{"compound": "HfFeSb", "space_group": "Pnma", "method": "r²SCAN", "shear modulus of elasticity [GPa]": 56, "elastic modulus (E) [GPa]": 146}
{"compound": "LiMnAsO4", "space_group": "Pnma", "method": "derived from the RPA on the spins' coupling (on r2SCAN+U's orbitals)", "RPA energy of the ferromagnetic state relative to the most stable antiparallel order [meV per magnetic atom]": 11}
{"compound": "tetragonal W2MnB2", "space_group": "P4/mbm", "system": "double counting: following, bands: r2scan, kelvin: 600", "method": "r2SCAN+DMFT at 600 K, paramagnetic", "gap in the paramagnetic DMFT spectral function [eV]": 0.0, "highest DMFT-calculated instantaneous local moment along the quantization axis [μB]": 2.298}
{"compound": "Fe5Ir7", "space_group": "Cmmm", "method": "r²SCAN", "ρ [g/cm^3]": 16.78, "signed distance to the hull of all other phases (positive above) [meV atom⁻¹]": 112, "atomisation energy per atom [eV atom⁻¹]": 6.16, "electronic density of states at the Fermi level N(E_F) [per eV per atom]": 0.71}